DFT results

* BH<sub>3</sub> on an otherwise clean Rh(111) surface, molecular adsorption, coverage 1.01 nm⁻²: vdW-DF2 shortest adsorbate–surface B–Rh distance 2.19 Å